Relaxed structures from a DFT study of these cases:
- (1-ethyl-1,4-cyclohexadiene)(ethylbenzene)ruthenium adsorbed on a full inhibitor layer of butanethiol (bound by BuSH → C4H9S* + ½ H2; 6.1 per nm²) on bare Cu(111)
- the reaction Ru(PhEt)(Et-chd) → Ru(Et-chd)* + PhEt* (Ru(PhEt)(Et-chd) = (1-ethyl-1,4-cyclohexadiene)(ethylbenzene)ruthenium) at a full inhibitor layer of butanethiol (bound by BuSH → C4H9S* + ½ H2; 6.1 per nm²) on bare Cu(111)
- the reaction Ru(PhEt)(Et-chd) → Ru(PhEt)* + Et-chd* (Ru(PhEt)(Et-chd) = (1-ethyl-1,4-cyclohexadiene)(ethylbenzene)ruthenium) at a full inhibitor layer of butanethiol (bound by BuSH → C4H9S* + ½ H2; 6.1 per nm²) on bare Cu(111)
- the reaction [C4H9S]* + Ru(PhEt)(Et-chd) → [C4H9S]Ru(PhEt)* + Et-chd (Ru(PhEt)(Et-chd) = (1-ethyl-1,4-cyclohexadiene)(ethylbenzene)ruthenium) at a full inhibitor layer of butanethiol (bound by BuSH → C4H9S* + ½ H2; 6.1 per nm²) on bare Cu(111)
- (1-ethyl-1,4-cyclohexadiene)(ethylbenzene)ruthenium adsorbed on a full inhibitor layer of butanethiol (bound by BuSH → C4H9S* + ½ H2; 6.1 per nm²), less one molecule per cell, on bare Cu(111)
- the reaction Ru(PhEt)(Et-chd) → Ru(Et-chd)* + PhEt* (Ru(PhEt)(Et-chd) = (1-ethyl-1,4-cyclohexadiene)(ethylbenzene)ruthenium) at a full inhibitor layer of butanethiol (bound by BuSH → C4H9S* + ½ H2; 6.1 per nm²), less one molecule per cell, on bare Cu(111)
- the reaction [C4H9S]* + Ru(PhEt)(Et-chd) → [C4H9S]Ru(PhEt)* + Et-chd (Ru(PhEt)(Et-chd) = (1-ethyl-1,4-cyclohexadiene)(ethylbenzene)ruthenium) at a full inhibitor layer of butanethiol (bound by BuSH → C4H9S* + ½ H2; 6.1 per nm²), less one molecule per cell, on bare Cu(111)
- the reaction Ru(PhEt)(Et-chd) → Ru(PhEt)* + Et-chd* (Ru(PhEt)(Et-chd) = (1-ethyl-1,4-cyclohexadiene)(ethylbenzene)ruthenium) at a full inhibitor layer of butanethiol (bound by BuSH → C4H9S* + ½ H2; 6.1 per nm²), less one molecule per cell, on bare Cu(111)

They can include metastable forms and reference structures, such as a clean host or a free molecule. Learned potentials proposed many of the starting structures, and made any amorphous part.

A slab (C52Cu108H103RuS9), relaxed in r2SCAN+rVV10 with the first 54 atoms held:
273
Lattice="13.0813 0 0 -6.5407 11.3288 0 0 0 35" pbc="T T F"
Cu 2.907 0 6
Cu 7.267 0 6
Cu 11.628 0 6
Cu 0.727 1.259 6
Cu 5.087 1.259 6
Cu 9.448 1.259 6
Cu -1.454 2.518 6
Cu 2.907 2.518 6
Cu 7.267 2.518 6
Cu 0.727 3.776 6
Cu 5.087 3.776 6
Cu 9.448 3.776 6
Cu -1.454 5.035 6
Cu 2.907 5.035 6
Cu 7.267 5.035 6
Cu -3.634 6.294 6
Cu 0.727 6.294 6
Cu 5.087 6.294 6
Cu -1.454 7.553 6
Cu 2.907 7.553 6
Cu 7.267 7.553 6
Cu -3.634 8.811 6
Cu 0.727 8.811 6
Cu 5.087 8.811 6
Cu -5.814 10.07 6
Cu -1.453 10.07 6
Cu 2.907 10.07 6
Cu 1.454 0 8.055
Cu 5.814 0 8.055
Cu 10.174 0 8.055
Cu -0.727 1.259 8.055
Cu 3.634 1.259 8.055
Cu 7.994 1.259 8.055
Cu 1.454 2.518 8.055
Cu 5.814 2.518 8.055
Cu 10.174 2.518 8.055
Cu -0.727 3.776 8.055
Cu 3.634 3.776 8.055
Cu 7.994 3.776 8.055
Cu -2.907 5.035 8.055
Cu 1.454 5.035 8.055
Cu 5.814 5.035 8.055
Cu -0.727 6.294 8.055
Cu 3.634 6.294 8.055
Cu 7.994 6.294 8.055
Cu -2.907 7.553 8.055
Cu 1.454 7.553 8.055
Cu 5.814 7.553 8.055
Cu -5.087 8.811 8.055
Cu -0.727 8.811 8.055
Cu 3.634 8.811 8.055
Cu -2.907 10.07 8.055
Cu 1.454 10.07 8.055
Cu 5.814 10.07 8.055
Cu 2.165 1.249 10.135
Cu 6.527 1.249 10.133
Cu 10.886 1.249 10.134
Cu -0.005 2.516 10.093
Cu 4.356 2.515 10.094
Cu 8.717 2.516 10.094
Cu 2.178 3.757 10.096
Cu 6.538 3.756 10.095
Cu 10.899 3.758 10.096
Cu -0.015 5.025 10.133
Cu 4.345 5.025 10.134
Cu 8.706 5.025 10.133
Cu -2.183 6.292 10.095
Cu 2.176 6.292 10.093
Cu 6.536 6.292 10.092
Cu -0.003 7.535 10.093
Cu 4.358 7.534 10.092
Cu 8.72 7.533 10.092
Cu -2.193 8.802 10.133
Cu 2.167 8.802 10.133
Cu 6.528 8.802 10.13
Cu -4.364 10.069 10.091
Cu -0.004 10.07 10.093
Cu 4.357 10.07 10.093
Cu -2.182 11.31 10.095
Cu 2.179 11.31 10.096
Cu 6.538 11.309 10.096
Cu 0.73 1.252 12.15
Cu 5.095 1.251 12.147
Cu 9.453 1.252 12.149
Cu -1.447 2.558 12.145
Cu 7.274 2.557 12.147
Cu 0.733 3.719 12.145
Cu 5.092 3.719 12.146
Cu 9.453 3.72 12.146
Cu 7.271 5.028 12.147
Cu -3.626 6.336 12.144
Cu 0.733 6.339 12.141
Cu 5.094 6.338 12.141
Cu -1.446 7.502 12.149
Cu 2.915 7.5 12.145
Cu 7.277 7.498 12.141
Cu -3.628 8.806 12.141
Cu 0.735 8.807 12.144
Cu 5.098 8.806 12.14
Cu -5.803 10.109 12.146
Cu -1.445 10.108 12.147
Cu 2.917 10.109 12.148
Cu -3.626 11.274 12.146
Cu 0.736 11.274 12.148
Cu 5.096 11.275 12.148
Cu 2.914 2.554 12.15
Cu -1.449 5.03 12.151
Cu 2.909 5.029 12.15
S 3.584 1.241 13.919
S 7.933 1.248 13.921
S 12.283 1.247 13.921
S 1.366 5.028 13.909
S 5.737 5.03 13.908
S 10.1 5.025 13.914
S -0.765 8.801 13.92
S 3.594 8.799 13.914
S 7.934 8.798 13.914
H 0.987 0.31 15.239
H -3.299 7.938 15.199
H 1.04 7.888 15.228
H 5.402 7.911 15.235
H -3.344 9.707 15.222
H 5.394 9.681 15.245
H 5.36 0.332 15.267
H 9.73 0.352 15.252
H 1.024 2.08 15.256
H 5.383 2.102 15.265
H 9.723 2.122 15.272
H -1.237 4.104 15.291
H 3.14 4.118 15.258
H 7.499 4.116 15.267
H -1.196 5.875 15.285
H 3.141 5.889 15.288
H 7.521 5.887 15.278
C -3.952 8.805 15.327
C 4.765 8.792 15.348
H 1.045 9.658 15.254
C 0.372 1.207 15.355
C 4.738 1.226 15.367
C 9.093 1.233 15.365
C -1.852 5.004 15.379
C 2.506 5.003 15.366
C 6.876 5.01 15.365
C 0.411 8.773 15.351
H 1.025 4.108 16.635
H 5.37 4.159 16.634
C 1.692 4.979 16.646
C 6.063 5.009 16.646
C -4.706 8.769 16.642
H 7.66 0.33 16.685
H 3.275 0.373 16.688
H 11.999 0.35 16.681
C -0.405 1.212 16.658
C 3.947 1.239 16.662
C 8.306 1.217 16.662
H -1.048 2.1 16.695
H 3.298 2.123 16.68
H 7.631 2.08 16.687
H 9.734 4.171 16.675
C -2.664 5.028 16.66
H -3.301 5.921 16.671
H 1.036 5.857 16.675
H 5.435 5.907 16.681
H -1.022 7.882 16.675
H 3.34 7.9 16.682
H 7.754 7.865 16.681
C -0.362 8.757 16.656
C 3.99 8.782 16.651
H -5.403 9.614 16.686
H -1.021 9.632 16.699
H 3.321 9.65 16.682
H 1.144 0.299 17.843
H 1.183 2.045 17.847
H 1.2 7.861 17.839
H 5.561 7.92 17.848
H -3.076 7.967 17.796
H -3.166 9.711 17.818
H 5.556 9.667 17.837
H 5.487 0.348 17.874
H 9.883 0.373 17.861
C 0.502 1.187 17.884
C 4.843 1.234 17.897
C 9.202 1.232 17.897
H 5.521 2.094 17.855
H 9.844 2.12 17.869
H 7.558 4.041 17.851
H -1.159 4.11 17.895
H 3.221 4.07 17.854
C 2.555 4.939 17.902
C 6.929 4.937 17.899
C -1.789 5.006 17.91
H 3.214 5.816 17.923
H 7.622 5.785 17.92
H -1.096 5.855 17.882
C 0.545 8.739 17.884
C -3.78 8.804 17.853
C 4.897 8.792 17.877
H 1.212 9.608 17.855
H 5.364 4.102 19.141
C -0.271 1.201 19.197
C 8.412 1.207 19.2
C 4.059 1.263 19.204
H 1.052 4.019 19.169
C 1.725 4.881 19.177
C 6.097 4.913 19.174
C -2.599 5.047 19.2
H 7.945 7.825 19.228
H 3.452 7.93 19.25
C -4.544 8.742 19.167
C -0.235 8.733 19.192
C 4.114 8.799 19.183
H 7.789 0.31 19.265
H 12.166 0.321 19.286
H 3.393 0.399 19.287
H -0.913 2.084 19.268
H 7.746 2.071 19.275
H 3.436 2.161 19.274
H 9.797 4.197 19.263
H 1.107 5.777 19.29
H 5.544 5.849 19.304
H -3.201 5.958 19.26
H -0.889 7.858 19.259
H -5.238 9.583 19.264
H -0.87 9.62 19.277
H 3.485 9.692 19.262
H -3.876 8.759 20.032
H 4.78 8.779 20.048
H 0.404 1.207 20.055
H 9.074 1.219 20.068
H 4.728 1.254 20.068
H 2.356 4.798 20.064
H 6.713 4.77 20.064
H -1.952 5.02 20.081
H 0.433 8.716 20.056
H 3.842 6.17 21.004
H 6.673 8.166 21.097
H 4.643 3.899 21.358
H 7.983 6.06 21.351
H -5.166 10.87 21.832
H 3.423 8.449 21.934
H 2.262 3.415 22.031
C 3.847 6.322 22.077
C 7.024 7.852 22.075
H 3.276 1.978 22.2
C 8.048 6.745 22.198
H 5.553 10.098 22.202
H -3.986 7.091 22.26
C 4.359 3.854 22.412
H 0.428 0.798 22.644
C 3.106 2.988 22.577
C 3.609 7.622 22.608
C -5.704 11.119 22.751
H 5.194 3.394 22.948
C 4.145 5.247 22.933
C 6.275 10.092 23.026
C 6.843 8.71 23.19
Ru 5.561 6.981 23.394
C 7.521 6.094 23.46
H 2.817 2.914 23.627
H 7.572 5.017 23.583
H -4.976 11.139 23.566
H 5.729 10.38 23.931
C 3.554 7.834 24.012
C 4.228 5.511 24.333
H -4.297 8.6 24.265
C 7.706 8.4 24.401
H 3.328 8.818 24.404
C 7.349 6.941 24.585
C 3.876 6.779 24.877
H 4.526 4.71 25
H 7.369 8.988 25.258
H 7.266 6.521 25.582
H 3.897 6.933 25.948

A slab (C52Cu108H103RuS9), relaxed in r2SCAN+rVV10 with the first 54 atoms held:
273
Lattice="13.0813 0 0 -6.5407 11.3288 0 0 0 35" pbc="T T F"
Cu 2.907 0 6
Cu 7.267 0 6
Cu 11.628 0 6
Cu 0.727 1.259 6
Cu 5.087 1.259 6
Cu 9.448 1.259 6
Cu -1.454 2.518 6
Cu 2.907 2.518 6
Cu 7.267 2.518 6
Cu 0.727 3.776 6
Cu 5.087 3.776 6
Cu 9.448 3.776 6
Cu -1.454 5.035 6
Cu 2.907 5.035 6
Cu 7.267 5.035 6
Cu -3.634 6.294 6
Cu 0.727 6.294 6
Cu 5.087 6.294 6
Cu -1.454 7.553 6
Cu 2.907 7.553 6
Cu 7.267 7.553 6
Cu -3.634 8.811 6
Cu 0.727 8.811 6
Cu 5.087 8.811 6
Cu -5.814 10.07 6
Cu -1.453 10.07 6
Cu 2.907 10.07 6
Cu 1.454 0 8.055
Cu 5.814 0 8.055
Cu 10.174 0 8.055
Cu -0.727 1.259 8.055
Cu 3.634 1.259 8.055
Cu 7.994 1.259 8.055
Cu 1.454 2.518 8.055
Cu 5.814 2.518 8.055
Cu 10.174 2.518 8.055
Cu -0.727 3.776 8.055
Cu 3.634 3.776 8.055
Cu 7.994 3.776 8.055
Cu -2.907 5.035 8.055
Cu 1.454 5.035 8.055
Cu 5.814 5.035 8.055
Cu -0.727 6.294 8.055
Cu 3.634 6.294 8.055
Cu 7.994 6.294 8.055
Cu -2.907 7.553 8.055
Cu 1.454 7.553 8.055
Cu 5.814 7.553 8.055
Cu -5.087 8.811 8.055
Cu -0.727 8.811 8.055
Cu 3.634 8.811 8.055
Cu -2.907 10.07 8.055
Cu 1.454 10.07 8.055
Cu 5.814 10.07 8.055
Cu 2.164 1.248 10.134
Cu 6.525 1.248 10.134
Cu 10.885 1.248 10.134
Cu -0.005 2.515 10.093
Cu 4.355 2.515 10.093
Cu 8.716 2.515 10.094
Cu 2.177 3.757 10.095
Cu 6.538 3.757 10.096
Cu 10.898 3.757 10.096
Cu -0.016 5.025 10.134
Cu 4.345 5.025 10.133
Cu 8.705 5.025 10.134
Cu -2.184 6.292 10.095
Cu 2.175 6.292 10.093
Cu 6.536 6.291 10.093
Cu -0.003 7.534 10.093
Cu 4.358 7.534 10.093
Cu 8.719 7.533 10.091
Cu -2.194 8.801 10.132
Cu 2.166 8.802 10.131
Cu 6.527 8.801 10.131
Cu -4.365 10.069 10.092
Cu -0.005 10.069 10.092
Cu 4.356 10.069 10.093
Cu -2.183 11.309 10.096
Cu 2.177 11.31 10.095
Cu 6.538 11.309 10.096
Cu 5.091 1.25 12.149
Cu 0.73 1.251 12.149
Cu 9.451 1.25 12.148
Cu -1.448 2.555 12.146
Cu 2.913 2.555 12.146
Cu 7.273 2.555 12.148
Cu 0.731 3.718 12.145
Cu 5.091 3.718 12.144
Cu 9.452 3.718 12.146
Cu 2.91 5.029 12.148
Cu 7.27 5.028 12.149
Cu -3.627 6.336 12.143
Cu 0.732 6.337 12.142
Cu 5.092 6.337 12.141
Cu -1.447 7.5 12.148
Cu 2.913 7.499 12.145
Cu 7.276 7.497 12.142
Cu -3.629 8.805 12.14
Cu 0.736 8.806 12.141
Cu 5.096 8.806 12.142
Cu -5.804 10.109 12.145
Cu -1.446 10.106 12.148
Cu 2.915 10.108 12.145
Cu -3.626 11.273 12.148
Cu 0.733 11.273 12.147
Cu 5.094 11.273 12.148
Cu -1.451 5.028 12.151
S 3.573 1.242 13.92
S 7.933 1.244 13.92
S 12.291 1.241 13.92
S 1.376 5.026 13.908
S 5.736 5.025 13.909
S 10.093 5.022 13.913
S -0.76 8.793 13.918
S 3.593 8.795 13.915
S 7.931 8.799 13.913
H 0.993 0.302 15.239
H 9.726 0.338 15.249
H -3.308 7.928 15.197
H 1.044 7.875 15.222
H 5.385 7.872 15.234
H -3.338 9.698 15.214
H 5.336 0.294 15.258
H 1.018 2.072 15.274
H 5.391 2.064 15.267
H 9.727 2.108 15.271
H -1.246 4.085 15.282
H 3.14 4.107 15.264
H 7.508 4.111 15.257
H -1.194 5.854 15.283
H 3.148 5.878 15.296
H 7.508 5.882 15.294
C -3.954 8.801 15.323
H 1.043 9.645 15.263
H 5.404 9.642 15.255
C 0.372 1.194 15.361
C 4.73 1.199 15.365
C 9.093 1.222 15.363
C -1.855 4.988 15.375
C 2.509 4.994 15.37
C 6.873 4.995 15.368
C 0.411 8.757 15.351
C 4.761 8.763 15.351
H 1.019 4.105 16.631
H 5.39 4.096 16.627
C 1.689 4.973 16.646
C 6.059 4.965 16.647
C -4.706 8.776 16.639
C 3.979 8.757 16.649
H 7.654 0.326 16.68
H 12.009 0.306 16.679
H 3.252 0.367 16.68
C -0.411 1.18 16.66
C 3.941 1.219 16.66
C 8.305 1.208 16.659
H -1.07 2.056 16.696
H 3.31 2.115 16.686
H 7.636 2.075 16.685
H 9.727 4.16 16.67
C -2.665 5.013 16.658
H 5.406 5.845 16.684
H -3.296 5.91 16.673
H 1.037 5.854 16.674
H -1.013 7.844 16.669
H 3.311 7.888 16.666
H 7.749 7.876 16.685
C -0.364 8.727 16.654
H -5.399 9.626 16.679
H -1.035 9.593 16.697
H 3.327 9.638 16.683
H 1.205 7.849 17.837
H -3.078 7.974 17.797
C -3.778 8.816 17.848
H -3.159 9.719 17.804
H 1.149 0.294 17.853
H 5.462 0.288 17.868
H 9.877 0.353 17.858
C 0.492 1.17 17.891
C 4.837 1.188 17.895
C 9.201 1.214 17.895
H 1.158 2.04 17.856
H 5.534 2.032 17.857
H 9.847 2.1 17.87
H 7.578 4.033 17.851
H -1.169 4.077 17.89
H 3.21 4.055 17.857
C 2.548 4.927 17.905
C 6.921 4.908 17.904
C -1.789 4.981 17.907
H -1.086 5.821 17.877
H 3.211 5.8 17.93
H 7.588 5.778 17.936
H 5.514 7.846 17.859
C 0.541 8.719 17.883
C 4.873 8.736 17.886
H 1.199 9.595 17.854
H 5.554 9.594 17.861
H 5.37 4.017 19.123
C -0.288 1.171 19.199
C 4.053 1.228 19.202
C 8.409 1.191 19.196
H 1.029 4.016 19.161
C 6.081 4.846 19.172
C 1.713 4.87 19.177
C -2.596 5.031 19.198
H 3.37 7.911 19.218
H 7.94 7.858 19.23
C -0.238 8.703 19.192
C -4.541 8.769 19.162
C 4.068 8.754 19.178
H 7.778 0.3 19.257
H 12.161 0.282 19.283
H 3.38 0.369 19.288
H -0.943 2.045 19.268
H 3.437 2.13 19.268
H 7.751 2.062 19.274
H 9.795 4.185 19.265
H 1.106 5.773 19.295
H 5.505 5.766 19.313
H -3.193 5.945 19.254
H -0.881 7.821 19.259
H -5.228 9.617 19.253
H -0.884 9.583 19.277
H 3.474 9.67 19.261
H -3.873 8.787 20.026
H 0.382 1.186 20.062
H 4.721 1.217 20.066
H 9.07 1.195 20.066
H 6.694 4.706 20.064
H 2.339 4.772 20.065
H -1.948 5.004 20.077
H 0.431 8.694 20.055
H 4.716 8.69 20.056
H 3.715 6.263 21.003
H 6.601 8.252 21.068
H 7.871 6.112 21.194
H 4.47 3.98 21.272
H -5.178 10.881 21.857
C 6.97 7.886 22.021
H 3.369 8.527 21.996
H 3.143 2.045 22.135
H 2.126 3.49 22.085
C 3.762 6.39 22.077
C 7.975 6.756 22.068
H -4.05 7.078 22.114
C 4.246 3.909 22.339
H 5.539 10.142 22.286
C 3.004 3.042 22.557
C 3.563 7.682 22.645
H 0.465 0.8 22.736
H 5.112 3.435 22.812
C -5.68 11.113 22.8
C 4.069 5.291 22.899
C 6.291 10.096 23.083
C 6.838 8.699 23.177
C 7.469 6.062 23.314
H 7.5 4.979 23.39
Ru 5.532 6.989 23.35
H 2.787 2.932 23.621
H -4.926 11.097 23.591
H 5.783 10.362 24.016
C 3.561 7.863 24.054
H -4.274 8.51 24.188
C 4.206 5.522 24.3
C 7.73 8.322 24.347
C 7.35 6.864 24.478
H 3.368 8.842 24.475
H 4.515 4.701 24.939
C 3.897 6.784 24.883
H 7.429 8.878 25.239
H 7.288 6.403 25.459
H 3.961 6.915 25.956

A slab (C48Cu108H94RuS8), relaxed in r2SCAN+rVV10 with the first 54 atoms held:
259
Lattice="13.0813 0 0 -6.5407 11.3288 0 0 0 35" pbc="T T F"
Cu 2.907 0 6
Cu 7.267 0 6
Cu 11.628 0 6
Cu 0.727 1.259 6
Cu 5.087 1.259 6
Cu 9.448 1.259 6
Cu -1.454 2.518 6
Cu 2.907 2.518 6
Cu 7.267 2.518 6
Cu 0.727 3.776 6
Cu 5.087 3.776 6
Cu 9.448 3.776 6
Cu -1.454 5.035 6
Cu 2.907 5.035 6
Cu 7.267 5.035 6
Cu -3.634 6.294 6
Cu 0.727 6.294 6
Cu 5.087 6.294 6
Cu -1.454 7.553 6
Cu 2.907 7.553 6
Cu 7.267 7.553 6
Cu -3.634 8.811 6
Cu 0.727 8.811 6
Cu 5.087 8.811 6
Cu -5.814 10.07 6
Cu -1.453 10.07 6
Cu 2.907 10.07 6
Cu 1.454 0 8.055
Cu 5.814 0 8.055
Cu 10.174 0 8.055
Cu -0.727 1.259 8.055
Cu 3.634 1.259 8.055
Cu 7.994 1.259 8.055
Cu 1.454 2.518 8.055
Cu 5.814 2.518 8.055
Cu 10.174 2.518 8.055
Cu -0.727 3.776 8.055
Cu 3.634 3.776 8.055
Cu 7.994 3.776 8.055
Cu -2.907 5.035 8.055
Cu 1.454 5.035 8.055
Cu 5.814 5.035 8.055
Cu -0.727 6.294 8.055
Cu 3.634 6.294 8.055
Cu 7.994 6.294 8.055
Cu -2.907 7.553 8.055
Cu 1.454 7.553 8.055
Cu 5.814 7.553 8.055
Cu -5.087 8.811 8.055
Cu -0.727 8.811 8.055
Cu 3.634 8.811 8.055
Cu -2.907 10.07 8.055
Cu 1.454 10.07 8.055
Cu 5.814 10.07 8.055
Cu 2.168 1.248 10.141
Cu 6.529 1.243 10.133
Cu 10.886 1.245 10.138
Cu -0.01 2.503 10.075
Cu 4.356 2.523 10.114
Cu 8.717 2.519 10.1
Cu 2.183 3.748 10.093
Cu 6.522 3.744 10.106
Cu 10.893 3.747 10.097
Cu -0.037 5.024 10.086
Cu 4.354 5.023 10.102
Cu 8.718 5.024 10.104
Cu -2.191 6.299 10.095
Cu 2.183 6.299 10.092
Cu 6.52 6.302 10.104
Cu -0.009 7.543 10.076
Cu 4.357 7.523 10.116
Cu 8.718 7.527 10.101
Cu -2.193 8.803 10.135
Cu 2.17 8.801 10.14
Cu 6.529 8.805 10.133
Cu -4.361 10.065 10.093
Cu 0.002 10.063 10.102
Cu 4.363 10.066 10.095
Cu -2.178 11.313 10.094
Cu 2.182 11.312 10.094
Cu 6.543 11.312 10.104
Cu 5.092 1.277 12.142
Cu 9.452 1.264 12.147
Cu 0.722 3.802 12.09
Cu -1.449 5.025 12.127
Cu 2.861 5.026 12.099
Cu 7.279 5.025 12.067
Cu 0.724 6.249 12.09
Cu -1.435 7.481 12.145
Cu -3.628 8.79 12.144
Cu 5.088 8.776 12.143
Cu -5.808 10.119 12.145
Cu -1.445 10.116 12.147
Cu 2.912 10.113 12.136
Cu -3.63 11.269 12.134
Cu 0.735 11.26 12.142
Cu 0.723 1.288 12.158
Cu -1.434 2.567 12.151
Cu 2.873 2.598 12.187
Cu 7.268 2.58 12.158
Cu 9.465 3.747 12.169
Cu 5.09 3.778 12.204
Cu -3.617 6.305 12.174
Cu 5.089 6.273 12.205
Cu 2.873 7.453 12.184
Cu 7.265 7.469 12.154
Cu 0.723 8.764 12.155
Cu 5.095 11.265 12.151
S 3.57 1.241 13.884
S 7.917 1.25 13.898
S 12.265 1.252 13.923
S -0.824 8.795 13.913
S 3.557 8.808 13.885
S 7.92 8.791 13.892
S 10.033 5.023 14.004
S 4.974 5.027 14.107
H -0.945 4.145 14.847
H 7.132 4.145 14.779
H 7.128 5.915 14.779
H -0.961 5.924 14.857
C -1.542 5.027 15.095
C 6.552 5.029 15.064
H 1.03 0.448 15.248
H 5.399 0.494 15.25
H 9.748 0.47 15.25
H 5.269 7.811 15.234
H 1.024 9.596 15.233
H 0.928 2.212 15.286
H 9.602 2.237 15.292
H 5.244 2.262 15.258
H -3.497 7.782 15.292
H 0.906 7.833 15.292
C 4.689 8.731 15.345
H -3.325 9.547 15.251
H 5.367 9.584 15.26
C 0.345 1.291 15.367
C 4.693 1.322 15.35
C 9.044 1.298 15.364
C -4.041 8.729 15.363
C 0.331 8.76 15.359
C -2.004 5.016 16.537
H 3.288 0.329 16.628
H 7.668 0.266 16.647
C 3.893 1.245 16.635
C 8.245 1.199 16.649
C 6.267 5.027 16.555
C -4.843 8.837 16.645
C 3.889 8.753 16.632
C -0.463 8.86 16.648
H 3.252 9.647 16.648
H -1.054 9.784 16.634
H 12.043 0.294 16.666
C -0.442 1.215 16.663
H -1.162 2.041 16.705
H 7.508 2.009 16.689
H 3.186 2.081 16.677
H 10.455 4.13 16.707
H -2.659 5.878 16.708
H 3.211 7.892 16.653
H -1.188 8.039 16.697
H 7.481 8.046 16.673
H -5.395 9.785 16.652
H 5.666 4.147 16.816
H 5.651 5.898 16.812
H 8.171 4.183 17.073
H 8.139 5.927 17.105
H -0.222 4.172 17.416
C 7.555 5.039 17.369
H -0.252 5.926 17.402
C -0.877 5.039 17.561
H 1.197 0.444 17.825
H 9.882 0.449 17.829
H 5.534 0.468 17.792
H -3.186 9.526 17.831
H 1.175 9.635 17.808
H 5.472 9.584 17.834
C 0.455 1.246 17.897
C 9.134 1.248 17.888
C 4.777 1.255 17.879
H 1.028 2.18 17.913
H 5.332 2.199 17.923
H 9.7 2.187 17.888
H -3.42 7.794 17.877
H 5.399 7.84 17.866
H 0.988 7.902 17.922
C 4.774 8.74 17.875
C -3.958 8.75 17.884
C 0.423 8.842 17.889
C 7.306 5.001 18.868
C -1.443 5.043 18.975
H 6.746 4.102 19.141
H -2.088 5.913 19.134
H 3.436 0.122 19.154
H 7.797 0.18 19.226
H 12.178 0.174 19.213
C -0.328 1.104 19.196
C 3.98 1.071 19.162
C 8.348 1.123 19.187
H -2.054 4.152 19.151
H 6.715 5.863 19.192
H 3.276 7.949 19.228
C 3.969 8.792 19.166
C -4.74 8.886 19.183
C -0.371 9.016 19.175
H 3.376 9.709 19.227
H -5.27 9.842 19.227
H -0.93 9.956 19.17
H -1.035 1.928 19.321
H 3.249 1.873 19.286
H 7.619 1.931 19.282
H 1.683 5.276 19.271
H 4.167 5.624 19.348
H 7.595 8.094 19.277
H -1.094 8.206 19.304
H 8.239 5.003 19.436
H -0.664 5.072 19.735
H 4.628 1.078 20.041
C 2.284 4.716 19.978
C 3.693 4.924 20.024
H 4.614 8.751 20.047
H 0.34 1.1 20.06
H 9.007 1.161 20.057
H -4.081 8.831 20.053
H 0.282 9.021 20.05
H 0.598 3.57 20.713
C 1.663 3.739 20.802
C 4.446 4.228 20.981
H 0.041 6.808 20.97
H 5.509 4.406 21.074
H 2.244 7.936 21.291
C 2.402 3.058 21.789
C 3.797 3.357 21.895
C -0.108 6.69 22.047
Ru 2.757 5.273 22.07
H -1.972 7.816 22.068
H 1.874 1.045 22.219
H -0.332 2.218 22.199
H -0.615 5.73 22.194
C 2.338 7.387 22.224
H -0.536 8.792 22.406
C -1.002 7.817 22.57
H 4.337 8.078 22.629
C 1.784 2.03 22.697
H 4.377 2.877 22.675
C 1.228 6.665 22.731
C 0.329 2.291 23.065
C 3.473 7.697 23.178
H 0.22 3.292 23.488
H 2.388 1.976 23.606
H -1.18 7.709 23.642
C 3.743 6.293 23.677
H -0.017 1.564 23.8
H 4.756 5.98 23.906
H 3.229 8.43 23.966
C 2.634 5.574 24.192
C 1.302 6.289 24.199
H 0.493 5.599 24.45
H 2.788 4.703 24.822
H 1.236 7.142 24.898
